Calculated properties

Crystal	Case	Theory	Remark	Result
amorphous-phase HfO$_2$, θ(F) = 6.7 nm⁻²	etch step *HfF4 + *O + HF(g) + HF(g) → *HfF4-F + *O-H + HF(g) (HF splitting its H-F bond over HfF4 and O, with a second HF as the proton's relay), initial first coordination shell of one Hf: O at 1.96, 2.03, 2.03 Å and F at 2.16, 2.18, 2.25, 2.43 Å, in-plane cell area 1.19 nm²	ωB97M-V//r2SCAN+rVV10	not checked against measurements; one patch of a glass that a learned potential made; one site of one small amorphous model; other bonds change too; the product isn't quite the equation's; the surface is metastable, as it has a lower form	reaction energy from the separated reactants to the separated products -1.17 eV; energy of the adsorbed product state with respect to the separated reactants -1.66 eV; desorption energy of the volatile product 0.49 eV
otherwise H-saturated 4H-SiC(0001)	reaction NH2* → NH* + H* (decomposition of an adsorbed fragment; the group's H moves to a surface Si atom that is two bonds from its site) at two neighbouring top atoms (Si-NH2 and bare Si), 0.98 nm² slab cell	RPBE//r2SCAN+rVV10	not checked against measurements	Δ$_r$E 1.06 eV
reaction Ir(CH2CHCHCH2)(Cp)* + O* → Ir(cyclo[CCHCHCHCH])(CH2CHCHCH2)* + OH* on Ir(111)	-	RPBE//rev-vdW-DF2	this method puts whole depositions too far uphill	ΔE of reaction with adsorbates at infinite separation -1.52 eV
bare Cu(111)	reaction SiMe3(NHSiMe3) → C6H18NSi2* + H* (by C-H scission; SiMe3(NHSiMe3) = hexamethyldisilazane), 0.88 nm² cell	r2SCAN+rVV10	not checked against measurements	energy change of reaction from isolated reactants to adsorbed products -0.51 eV
NH$_2$(a) → NH(a) + H(a) on the Ru(0001) facet	-	optB88-vdW//rev-vdW-DF2	not checked against measurements	ΔE of reaction with adsorbates at infinite separation -0.62 eV
cyclo[CCH(O)CH$_2$CH$_2$CCHCH$_2$CH]* + O* → cyclo[CCH(O)CH$_2$CH$_2$CCHCHCH]* + OH* on Rh(211)	-	RPBE//rev-vdW-DF2	not checked against measurements	ΔE of reaction with adsorbates at infinite separation -0.71 eV
transfer of the cyclo-CCHCHCHCHCH ligand from the Mo adatom of Mo(cyclo-CCHCHCHCHCH)* to the Mo(111) surface	-	rev-vdW-DF2	this method puts whole depositions too far uphill	ΔE of reaction with adsorbates at infinite separation 0.67 eV
reaction Al(C2H5)* + H* → Al* + C2H6* on Al-terminated γ-TiAl(110)	-	r2SCAN+rVV10//rev-vdW-DF2	this method puts whole depositions too far uphill; the slab's lower magnetic state isn't used	ΔE of reaction with adsorbates at infinite separation 1.05 eV
hydrogenated amorphous silicon carbide (SiC:H) with 42% H (modelled as Si40C44H60)	reaction Si-Si + HF → Si-F + H-Si of one molecule with one Si-Si bond, mean over 3 typical bonds	PBE0-D3(BJ) on r2SCAN+rVV10 geometries	the same calculation in r2SCAN+rVV10 missed its lab check on reaction energies; the glass is a bond-switching model; many such bonds gave no path; at some sites the attacked bond doesn't fully break	ΔE$_{rxn}$ (vs. free molecule + empty glass, negative = favourable) -0.01 eV
Cu native-oxide surrogate, Cu$_2$O(100) with 5.6 bridging OH per square nanometer	reaction O-H* + Ru(chd)(CO)3 → O-Ru(CO)3(chd·H)* (Ru(chd)(CO)3 = tricarbonyl(1,3-cyclohexadiene)ruthenium), lateral cell area: 1.43 nm²	HSE06-D3(BJ)//r2SCAN+rVV10	not checked against measurements	energy change of reaction from isolated reactants to adsorbed products 0.21 eV
hydroxylated bixbyite Y2O3(111), with 3.1 bridging OH per nm²	reaction OH* + EtSH → SEt* + H2O (surface group's replacement), 1.94 nm² cell	rev-vdW-DF2//r2SCAN+rVV10	not checked against measurements; the product isn't quite the equation's	reaction energy from separated reactants to separated products -0.18 eV; pre-desorption reaction energy, from separated reactants to adsorbed products -0.71 eV; desorption energy of the gas-phase product 0.53 eV
a-Al$_2$O$_3$ (7.2 OH/nm²)	reaction O-H* + BCl3 → O-BCl2* + HCl, lateral cell area: 1.11 nm²	ωB97M-V//r2SCAN+rVV10	not checked against measurements; one patch of a glass that a learned potential made; other bonds change too; the slab has a lower form	energy change of reaction from isolated reactants to adsorbed products -1.71 eV; reaction energy from the separated reactants to the separated products -1.19 eV; E$_{des}$ of the gaseous product 0.52 eV
RhCl(CO)* → RhCl* + CO* over the Si-terminated (011) facet of RhSi (MnP-type structure, b < a < c)	-	rev-vdW-DF2	this method puts whole depositions too far uphill	ΔE of reaction with adsorbates at infinite separation 0.61 eV
OH/H-terminated Si(100)-(2×1) (one of each per dimer, all OH on the same side of the dimer row)	reaction Mo(CO)6 → Mo(CO)5* + CO, lateral cell area: 1.18 nm²	rev-vdW-DF2//r2SCAN+rVV10	not checked against measurements	energy change of reaction from isolated reactants to adsorbed products 0.50 eV; reaction energy from the separated reactants to the separated products 0.63 eV; E$_{des}$ of the gaseous product 0.13 eV
amorphous CaMgSi$_2$O$_6$ network	reaction Ca-O + H2O → Ca-OH + H-O of one molecule with one Ca-O bond, at one 2.56 Å bond picked as typical, with the attacked Ca bonded to 7 O, and the leaving O to 1 Si, 1 Mg and 2 Ca at angles of 92°, 93° and 96° to the bond	r2SCAN on r2SCAN+rVV10 geometries	the same calculation in r2SCAN+rVV10 missed its lab check on reaction energies; a learned potential made the glass; other bonds change too; the search is unsure in glasses with a metal; the molecule falls apart with no barrier	ΔE$_{rxn}$ (vs. free molecule + empty glass, negative = favourable) 0.41 eV
the reaction SiIN(CH3)2* → N(CH3)2* + SiI* on Si-terminated NbSi2(10-12)	-	optB88-vdW//rev-vdW-DF2	not checked against measurements; a pose with a barely broken bond is lower	ΔE of reaction with adsorbates at infinite separation -0.36 eV